Calculated properties

Cl at a vacancy of Si near Si on Ni's site in NiSi2 (Fm-3m) was studied in PBEsol + defect scattering theory (remark: not checked against measurements; the real crystal may never be dilute in its defects), where its residual resistivity in the dilute limit equals 34.0 μΩ cm per at.%. Within r2SCAN, Pd on Y's site in YAl3N4 (Cm) (an ordered alloy) (remark: this charge state isn't settled) is found to have a distance from the Pd atom to its nearest neighbour, N (charge +1) of 1.99 Å, a displacement of the Pd atom from the lattice site (charge +1) of 0.11 Å, a distance from the Pd atom to its nearest neighbour, N (charge 0) of 2.06 Å and a displacement of the Pd atom from the lattice site (charge 0) of 0.07 Å.